DFT results

Ta$_{2}$AlB$_{6}$ (R$\bar{3}$m, No. 166) | revPBE (remark: doubtful: it includes the strain energy of another functional's geometry) | alloy formation enthalpy from the P6/mmm parent compounds AlB$_{2}$ and TaB$_{2}$ -5.477 meV/atom